With PET-OMat-S (machine-learned potential), we obtain for a neutral Si antisite on the S site (SiS) in Co3SeSi2S (#160) (supercell size: 28 atoms, reference: pure elements) an E_form of 0.66 eV.
With TPSS, we obtain for a neutral Sb vacancy defect (VSb) in FeTaSb (#119) (24-atom supercell, -0.5% in-plane biaxial strain, (001)-oriented in the ordered crystal's frame, pure-element reservoirs) (remark: doubtful: it includes the strain energy of another functional's geometry) an E_form of 6.00 eV.
With PBE, we obtain for a neutral Ga antisite on the Ti site (GaTi) (site 1 of 2) in PbGaTi6 (#187) (supercell size: 24 atoms, reference: pure elements) an E_form of -0.14 eV.
With PBE, we obtain for a neutral Sn vacancy defect (VSn) (site 2 of 3) in ordered Sn0.1875Si0.3125Ge0.5 (#1) (supercell size: 32 atoms, reference: pure elements) (remark: doubtful) an E_form of 2.37 eV.
With SevenNet-l3i5 (machine-learned potential), we obtain for a neutral Mo vacancy defect (VMo) (next to 3 S and 3 Te) in a sheet of Mo4SeS3Te4 (supercell size: 36 atoms, reference: pure elements) an E_form of 2.56 eV.
With PBE, we obtain for a neutral O vacancy defect (VO) (next to 2 Hf) in ZrHfBa2O6 (#123) (supercell size: 30 atoms, reference: pure elements) (remark: doubtful: it includes the strain energy of another functional's geometry) an E_form of 6.65 eV.
Calculations on a neutral Sr vacancy defect (VSr) (next to 3 Ba and 9 Sr) in ordered Ba0.2Sr0.8 (#166) (supercell size: 35 atoms, chemical potential limit: Sr-rich) with LAK (remark: doubtful: it includes the strain energy of another functional's geometry) yield an E_form of 1.04 eV.
Calculations on a neutral O vacancy defect (VO) (site 2 of 4) in ordered Cd0.25Zn0.75O (#156) (supercell size: 32 atoms, reference: pure elements) with PBE (remark: doubtful: it includes the strain energy of another functional's geometry) yield an E_form of 3.48 eV.
With rev-vdW-DF2, we obtain for a neutral S vacancy defect (VS) (site 3 of 4) in MoWS2Se2 (#1) (supercell size: 24 atoms, reference: pure elements) (remark: doubtful: it includes the strain energy of another functional's geometry) an E_form of 3.48 eV.
With PBE, we obtain for a neutral Al-on-In antisite (site 2 of 2) in In2AlGaS6 (R3) (30-atom cell, from the pure elements) (remark: doubtful: it includes the strain energy of another functional's geometry) an E_form of -1.45 eV.
Calculations on a neutral Pt interstitial in PtNiSi2 (Pmc21) (32-atom cell, from the pure elements) with PBE (remark: doubtful: it includes the strain energy of another functional's geometry) yield an E_form of 1.21 eV.
With PET-OMat-S (machine-learned potential), we obtain for a neutral W vacancy defect (VW) in a sheet of WSe2 (supercell size: 36 atoms, chemical potential limit: Se-rich) an E_form of 2.42 eV.
With PET-OMat-S (machine-learned potential), we obtain for a neutral Ag vacancy defect (VAg) in CuAgO (#67) (supercell size: 24 atoms, reference: pure elements) an E_form of 0.31 eV.
With PBEsol, we obtain for a neutral Sc vacancy in Li2ScAg2 (C2/m) (30-atom cell, from the pure elements) an E_form of 0.96 eV.
With PET-OMAD-S (machine-learned potential), we obtain for a neutral Ta vacancy defect (VTa) in WTaSi4 (#12) (supercell size: 36 atoms, reference: pure elements) an E_form of 3.98 eV.
With r2SCAN, we obtain for a neutral Ti vacancy defect (VTi) (next to 1 C and 5 N) in Ti4CN3 (#65) (supercell size: 32 atoms, reference: pure elements) an E_form of 4.04 eV.
With PBEsol+D3(BJ), we obtain for a neutral P self-interstitial (P_{i}) in CdNaP (#186) (supercell size: 24 atoms, reference: pure elements) (remark: doubtful: it includes the strain energy of another functional's geometry) an E_form of 0.79 eV.
With PBEsol, we obtain for a neutral Mo vacancy in WMoO6 (P4mm) (32-atom cell, from the pure elements) an E_form of 16.63 eV.
With PBEsol, we obtain for a neutral Sr vacancy defect (VSr) in cubic TiSrO3 (#221) (supercell size: 35 atoms, reference: pure elements) an E_form of 8.75 eV.
Calculations on a neutral Nb vacancy defect (VNb) in orthorhombic perovskite NbKO3 ((100) biaxial strain ε = -1%, 30-atom cell, relative to the pure elements) with PBEsol yield an E_form of 13.33 eV.
With SevenNet-0 (machine-learned potential), we obtain for a neutral Hf vacancy defect (VHf) (site 3 of 3) in ordered Hf0.5Ti0.5N (#1) (supercell size: 24 atoms, reference: pure elements) an E_form of 3.30 eV.
Calculations on a neutral Ta antisite on the Mo site (TaMo) in Mo3Ta (#166) (supercell size: 32 atoms, chemical potential limit: Ta-rich) with SevenNet-l3i5 (machine-learned potential) yield an E_form of -0.43 eV.
With LDA, we obtain for a neutral Mo vacancy (site 2 of 3) in MoSSe (Cm) (27-atom cell, from the pure elements) (remark: doubtful: it includes the strain energy of another functional's geometry) an E_form of 6.90 eV.
Calculations on a neutral Si vacancy defect (VSi) (site 2 of 2) in TiSi3C4 (#25) (supercell size: 32 atoms, reference: pure elements) with PBEsol (remark: doubtful) yield an E_form of 7.45 eV.
Calculations on a neutral Ba vacancy defect (VBa) (site 1 of 3) in SnZrBa3O7 (#107) (supercell size: 24 atoms, reference: pure elements) with r2SCAN (remark: doubtful: it includes the strain energy of another functional's geometry) yield an E_form of 9.29 eV.
Calculations on a neutral W vacancy in WO3 (Pm-3m) (32-atom cell, O-rich) with revPBE (remark: doubtful: it includes the strain energy of another functional's geometry) yield an E_form of 9.00 eV.
Calculations on a neutral Sc interstitial in ScGaAl2N4 (Cm) (32-atom cell, from the pure elements) with PBEsol yield an E_form of 3.99 eV.
Calculations on a neutral Fe antisite on the Ni site (FeNi) (next to 4 Ni and 8 Pt) in Ni3Pt4Fe (#115) (supercell size: 32 atoms, reference: pure elements) with LDA yield an E_form of -0.15 eV.
With PET-MAD-S 1.6 (machine-learned potential), we obtain for a neutral Nb antisite on the W site (NbW) in WNbSe4 (#187) (supercell size: 24 atoms, reference: pure elements) (remark: doubtful: it includes the strain energy of another functional's geometry) an E_form of -1.25 eV.
With r²SCAN+D3(BJ), we obtain for a neutral P vacancy in In3AlP3As (R3m) (32-atom cell, from the pure elements) (remark: doubtful: it includes the strain energy of another functional's geometry) an E_form of 3.33 eV.
With revTPSS, we obtain for a neutral As antisite on the P site (AsP) (site 2 of 2) in AlGa3P2As2 (#160) (supercell size: 32 atoms, reference: pure elements) (remark: doubtful: it includes the strain energy of another functional's geometry) an E_form of 0.14 eV.
With PBE, we obtain for a neutral Os vacancy defect (VOs) in Al2Os (#139) (Os-rich chemical potentials, 27 atoms per supercell, biaxial ε∥ = -1.6% in (001)) an E_form of 2.54 eV.